First-principles data

Trichloro(cyclopentadienyl)hafnium adsorbed on amorphous Ta2O5 with 4.7 OH per nm² (1.27 nm² cell) was studied in rev-vdW-DF2//r2SCAN+rVV10 (remark: not checked against measurements; includes a surface proton's move; one patch of a glass that a learned potential made; the slab has a lower form), where its molecular ΔE$_{ads}$ (negative for binding) equals -1.81 eV.
Within r2SCAN+rVV10//rev-vdW-DF2, CH3NC(CH2)NCH3 adsorbed on Si-terminated CoSi2(111) precovered with 5.4 Cl per nm² (1.12 nm² cell) (remark: the same calculation in rev-vdW-DF2 missed its lab check on clean surfaces; the surface itself rearranges; the layer has a lower arrangement that the search missed) is found to have a reaction energy to form it from the gases CH$_4$, NH$_3$ and H$_2$ of 3.06 eV and a change in adsorption energy relative to the clean surface (positive = weaker binding) of -0.95 eV.
Within HSE06 ΔSCF on r2SCAN+rVV10 geometries, an O atom (in ClMoO2; bonded to Mo; accepting an H bond from O; one of 2 alike) of the adsorbed product of the step O-SiMe3* + MoO2Cl2 → O-MoO2Cl* + SiMe3Cl (earlier: SiMe3(NMe2) binds at O-H and loses NMe2 as HNMe2) on silanol-terminated SiO$_2$ (α-cristobalite, (101) face) with 4.9 single ≡Si–OH sites per nm² (coverage 0.61 per nm²) (remark: its lab check passed, but had no case like this; the product may have lower forms) is found to have an O 1s BE (vs. E$_{vac}$ of the adsorbate-free surface, one-point calibration to experiment) of 537.28 eV and an E$_B$(O 1s) − E$_B$(substrate O 1s) of -0.67 eV.
Within HSE06 on r2SCAN geometries, an In atom (neighbours O at 2.10, 2.11, 2.12, 2.14 and 2.35 Å; nearest metal Zn at 2.99 Å; 4.77 Å from the defect) at an O vacancy (charge +1; the missing O was bonded to 2 In and 1 Ga; nearest metals Ga at 1.8 Å, In at 2.4 Å, In at 3.0 Å, Zn at 3.1 Å and In at 3.4 Å) in amorphous InGaZnO4 of low density (5.53 g/cm³) (remark: not checked against measurements; a learned potential made the glass; it may ionize in a larger cell; this method's Ga and In couplings were 30 to 70% too small in two measured radicals; the isotropic part lacks core polarization; this form is never the stable one in HSE06) is found to have an A$_{iso}$(¹¹⁵In) of 118 MHz, a smallest-magnitude principal value of the ¹¹⁵In hyperfine tensor of 116 MHz, an A$_{mid}$(¹¹⁵In) (hyperfine principal value of intermediate magnitude) of 116 MHz and a largest-magnitude eigenvalue of the In-115 hyperfine matrix of 122 MHz.
MoO$_2$(ads) → MoO(ads) + O(ads) on the Mo(111) surface was studied in RPBE//rev-vdW-DF2, where its forward activation barrier from the adsorbed reactant equals 0.93 eV.
The reaction Si-O + H2 → Si-H + H-O of one molecule with one Si-O bond in glassy HfSiO$_4$ (at one 1.61 Å bond picked as typical, with the attacked Si bonded to 4 O, and the leaving O to 2 Si at an angle of 136° to the bond) was studied in transition-state theory on r2SCAN+rVV10 (remark: not checked against measurements; a learned potential made the glass; the highest of 2 saddles; the attacked bond doesn't fully break; a higher saddle may lie on the way; no tunnelling or back reaction), where its log10 prefactor (s⁻¹, incl. ZPE term, 25 °C) equals 11.0, its log10 prefactor (s⁻¹, incl. ZPE term, 400 °C) equals 10.9 and its log10 prefactor (s⁻¹, incl. ZPE term, 900 °C) equals 10.8.
Within r2SCAN on r2SCAN+rVV10 geometries, a surface Al atom (bonded to 3 O, and to Cl of the adsorbate; 0.4 Å above the adsorbate-free surface's top heavy atom) beside reacted Si2Cl6 (split into Cl5Si2 (on Al and O) and Cl (on Al)) on clean α-Al$_2$O$_3$(0001) slab (coverage 0.73 per nm²) (remark: other products may be lower) is found to have a ground-state Bader charge of Al of 2.46 e and an Al Bader charge (core-hole state, incl. hole charge) of 2.86 e.
Within r2SCAN-D4//ωB97X-D3(BJ), the gas-phase ion-pair formation e⁻ + MoOCl(OMe) → MoOCl⁻ + OCH3⁺ (rearranged) + e⁻ (remark: not checked against measurements; a ground state's spin is unsure) is found to have a 0 K thermochemical limit for the reaction of 10.17 eV.
an isolated pair of neutral F and Cu atoms (lowest electronic state found, relative to the separate atoms) was studied in scalar-relativistic PBE0 (remark: not checked against measurements), where its energy relative to the separated atoms at R = 0.15 Å equals 8900.5 eV, its energy relative to the separated atoms at R = 0.2 Å equals 5044.3 eV, its energy relative to the separated atoms at R = 0.25 Å equals 3157.4 eV, its energy relative to the separated atoms at R = 0.3 Å equals 2128.9 eV, its energy relative to the separated atoms at R = 0.35 Å equals 1449.2 eV and its energy relative to the separated atoms at R = 0.4 Å equals 988.5 eV.
Within r²SCAN, C substituting for P (C$_{\mathrm{P}}$) in InP (charge -1, Td symmetry, atom: the defect's C, with 4 In as neighbours) is found to have an on-site force constant along the stiffest axis (all other atoms fixed) of 11.7 eV/Å², an on-site force constant along the intermediate principal axis (all other atoms fixed) of 11.7 eV/Å² and a minimum principal value of the onsite force-constant tensor Φ$_{ii}$ (all other atoms clamped) of 11.7 eV/Å².
the reaction OH* → H* + O* on Ru(10-15) was studied in r2SCAN+rVV10//rev-vdW-DF2 (remark: the same calculation in rev-vdW-DF2 missed its lab check), where its forward activation barrier from the adsorbed reactant equals 0.95 eV.
Within HSE06 on r2SCAN geometries, interstitial H at the Si core of the basal 90° Shockley partial in SiC [P63mc] (4H polytype, Burgers vector 1/3⟨1-100⟩, line along ⟨11-20⟩, glide plane (0001), core structure: glide set, with the double-period reconstruction, one defect per 12.3 Å of line) (remark: the same calculation in r2SCAN missed its lab check in Si) is found to have a binding energy to the dislocation (positive = attractive) at a Fermi level 0.6 eV above the VBM of 1.39 eV and a binding energy to the dislocation (positive = attractive) at a Fermi level 2.91 eV above the VBM of 0.75 eV.
Within r2SCAN+rVV10, a free-standing (110) film of 10 cation layers cut from rock salt (Fm-3m) MgO (2×2 cell, with 5 HF taken up on each face per 50 Å² cell) (remark: not checked against measurements; some molecules are loosely bound and turn easily; sensitive to the arrangement of H; the k-mesh can miss a band edge) is found to have an IP (average of both sides) of 7.72 eV, an average electron affinity (EA) of the top and bottom surfaces of 1.98 eV and a calculated band gap E$_g$ (counting any surface states) of 5.7 eV.
Within r2SCAN ΔSCF on r2SCAN+rVV10 geometries, a surface N atom (bonded to 2 H and Al, and to Zr of the adsorbate; accepting an H bond from N, donating an H bond to Cl, donating an H bond to N; level with the adsorbate-free surface's top heavy atom; one of 3 alike) beside intact adsorbed ZrCl4 on (3NH$_2$ + NH$_3$)/AlN(0001) with one adsorbate on each top-layer Al (coverage 1.00 per nm²) (remark: its lab check passed, but had no case like this; the slab has an unscreened polarization field; the slab's own field lowers the top's lines by roughly 0.55 eV against the substrate's) is found to have a N 1s BE (vs. E$_{vac}$ of the adsorbate-free surface, one-point calibration to experiment) of 401.50 eV, an E$_B$(N 1s) − E$_B$(substrate N 1s) of 0.80 eV and a N 1s initial-state shift vs. the substrate line of 0.13 eV.
In substituting for one Rh atom at a depth of 2.3 Å in Al/Rh-terminated RhAl(110) was studied in BEEF-vdW on rescaled rev-vdW-DF2 geometries (remark: the same calculation in rev-vdW-DF2 missed its lab check on pure metals; metastable, as a structure with a displaced host atom lies over 1 eV lower), where its substitution energy of In for Rh (In referenced to gas-phase InH$_3$ minus 3/2 H$_2$, Rh to solid Rh) equals 1.16 eV and its segregation energy relative to the equivalent site 4.3 Å below the surface (negative if this site is favored) equals -0.87 eV.
Within r2SCAN+rVV10, a cluster of 3 Nb atoms on a MoS$_2$ monolayer (lowest heaped or upright form) is found to have a minimum intra-cluster Nb-Nb bond length of 2.21 angstrom, a min. distance to a surface sulfur atom of 2.33 angstrom, a net Bader charge of the cluster of 1.38 e, a Hirshfeld-partitioned net spin moment on the supported cluster of 0.5 Bohr magnetons and an E$_{adh}$, frozen free-cluster reference (positive = bound) of 3.69 eV.
Within r2SCAN+rVV10, lanthanum- and titanium-doped Pca2_1 ZrO$_2$ with the two dopants on 6.25% and 3.12% of the cation sites respectively and 1.56% of the O sites vacant for charge compensation (stress-free, one quasi-random Zr29La2TiO63 cell, uniform polarization reversal with oxygen crossing the cation planes, through Pbcm) (remark: this method missed its lab check; real films switch at far lower fields) is found to have a forward intrinsic coercive field (maximum-slope estimate from the switching path) of 12.9 MV/cm and an intrinsic switching field from the maximum slope of the energy path, backward of 13.0 MV/cm.
Within HSE, tetragonal (P42/nmc) ZrO$_2$ doped with Ge on 3.12% of the cation sites, plus uncompensated vacancies on 1.56% of the O sites (stress-free, one quasi-random Zr31GeO63 cell) (remark: not checked against measurements) is found to have a calculated band gap E$_g$ (counting any defect levels) of 4.0 eV.
Within scalar-relativistic ωB97M-V, the isolated neutral N–Sr diatomic system (lowest electronic state found, relative to the separate atoms) (remark: not checked against measurements) is found to have an energy relative to the separated atoms at R = 0.45 Å of 781.4 eV, an energy relative to the separated atoms at R = 0.5 Å of 581.4 eV, an energy relative to the separated atoms at R = 0.6 Å of 340.7 eV, an energy relative to the separated atoms at R = 0.7 Å of 204.7 eV, an energy relative to the separated atoms at R = 0.8 Å of 121.6 eV and an energy relative to the separated atoms at R = 0.9 Å of 71.73 eV.
the gas-phase dissociative ionization e⁻ + HfF2(NMe2)2 → HfF(NMe2)2 + F⁺ + 2 e⁻ was studied in B2GP-PLYP-D3(BJ)//ωB97X-D3(BJ) (remark: not checked against measurements), where its 0 K thermochemical limit for the reaction equals 24.34 eV.
the W(CO) + PH$_3$⁺ product channel in the gas-phase dissociation of W(CO)(PH$_3$)⁺ was studied in ωB97M-V//ωB97X-D3(BJ) (remark: not checked against measurements; a ground state's spin is unsure), where its ΔE of dissociation at 0 K equals 5.12 eV.
Within ωB97M-V//ωB97X-D3(BJ), the F⁻ + PtF⁺ ion-pair channel of gas-phase PtF$_2$ under electron impact (remark: not checked against measurements; a ground state's spin is unsure) is found to have a 0 K thermochemical limit for the reaction of 10.90 eV.
A Si interstitial defect (Si$_{\mathrm{i}}$) in 2H-Se$_2$W was studied in r2SCAN+rVV10, where its Bader charge of the Si atom in charge state +2 equals 1.07 e, its Bader charge of the Si atom in charge state 0 equals 1.17 e, its Bader charge of the Si atom in charge state -1 equals 1.03 e and its Bader charge of the Si atom in charge state -2 equals 1.20 e.
Within LAK on r2SCAN geometries, an O atom (bonded to 2 Ga and 1 Zn; 3.18 Å from the defect) at an O vacancy (charge 0; the missing O was bonded to 2 Ga and 2 Zn; nearest metals Ga at 1.4 Å, Ga at 1.6 Å, Zn at 2.3 Å, Zn at 2.8 Å and Zn at 2.9 Å) in amorphous Ga-Zn oxide (Ga:Zn = 1:1) (remark: such values missed their lab check; a learned potential made the glass) is found to have an electric quadrupole coupling constant C_Q of the O-17 nucleus of 4.65 MHz.
Randomly placed P atoms on Co sites in Co [P6$_3$/mmc, hexagonal] (6.2 per 100 lattice sites, begun with parallel moments) was studied in r2SCAN on PBEsol geometries (remark: this functional tends to overestimate metals' moments), where its site-averaged absolute magnetic moment equals 1.61 Bohr magnetons and its largest local magnetic moment magnitude equals 1.84 Bohr magnetons.
the MoOCl$_4$ adsorption complex on clean W(110) (coverage 0.88 per nm², reacted: split into MoCl2 (on W), O (on W) and 2 × Cl (on W), 1 Mo-O and 2 Mo-Cl bonds opened) was studied in rev-vdW-DF2, where its shortest adsorbate–surface Mo–W distance equals 2.45 angstrom.
Within r²SCAN, an O atom (bonded to 3 Ga; 3.01 Å from the defect) at an O vacancy holding one H (charge -1; as H on metal; the missing O was bonded to 3 Ga; nearest metals Ga at 1.3 Å, Ga at 1.8 Å, Ga at 2.5 Å, Ga at 3.0 Å and Ga at 3.1 Å) in non-crystalline Ga$_2$O$_3$ (remark: such values missed their lab check; a learned potential made the glass; metals trap two of the electrons, and in HSE06 such forms are almost never as stable as charge +1) is found to have an electric quadrupole coupling constant C_Q of the O-17 nucleus of 5.65 MHz and an asymmetry parameter η of the electric field gradient tensor of 0.67.
CHNH* → CH* + NH* on TiSi(210) (Si-term., b < c < a) was studied in RPBE//rev-vdW-DF2, where its forward activation barrier from the adsorbed reactant equals 0.98 eV.
pseudomorphic Mg on bare MgO(100) was studied in r2SCAN+rVV10, where its biaxial misfit strain relative to fcc (100) at equal atomic volume (tensile positive) equals -6.3 %.
The reaction Si-H + H2O → Si-OH + H2 of one molecule with one Si-H bond in amorphous hydrogenated silicon nitride (SiN:H) with 20 atomic percent hydrogen (simulation cell Si$_{44}$N$_{62}$H$_{26}$) (at one 1.48 Å bond picked as typical, with the attacked Si bonded to H at 1.48, N at 1.74, N at 1.75 and N at 1.78 Å, and the leaving H to 1 Si, before the molecule comes) was studied in r2SCAN+rVV10 (remark: the glass is a bond-switching model), where its Bader charge on Si at the site of attack equals 2.97 e and its atoms-in-molecules (AIM) net charge of the leaving hydrogen equals -0.66 e.
the aqueous oxidation of the Si-Si bond of Si(SiH3)2(OH)-SiH3 (a cluster model of silicon) by peracetic acid with HF (3 further explicit waters, etchant at 1 mol/L, its parts already together, multistep oxidation) was studied in r2SCAN-D4/SMD//B3LYP-D4 (remark: this method missed its lab check), where its relative Gibbs energy of the pre-reactive complex (25 °C, separated reactants as zero) equals 17.0 kJ/mol, its relative Gibbs energy of TS1 (Si-O bond forming and H transfer, 25 °C, separated reactants taken as zero) equals 76.1 kJ/mol, its ΔG(INT) vs. separated reactants (adduct, 25 °C) equals 61.2 kJ/mol, its relative free energy ΔG of transition state 2 (Si–O formation with rupture of Si–Si and O–O) at 25 °C with the separated reactants taken as zero equals 50.8 kJ/mol and its relative Gibbs energy of the post-reaction complex (25 °C, separated reactants as zero) equals -488.0 kJ/mol.
C interstitial at the asymmetric Σ27 (1 $\bar{4}$ 1)/($\bar{1}$1 $\bar{4}$ 5) grain boundary in fcc Rh (35.4° misorientation) (site ranked 16 of 129 from the most stable by a learned potential, 1.09 solute atoms per nm²) was studied in PBEsol + Landauer transport (remark: the same calculation in r2SCAN missed its lab check on pure metals' clean boundaries), where its ΔRA relative to the clean boundary equals 0.023 fΩ m², its RA product equals 0.478 fΩ m², its average reflection probability R for electrons incident from the (1 $\bar{4}$ 1) grain equals 53.0 %, its average reflection probability R for electrons incident from the ($\bar{1}$1 $\bar{4}$ 5) grain equals 52.6 % and its specific Landauer conductance (per unit area) equals 1.103 ×10¹⁵ S/m².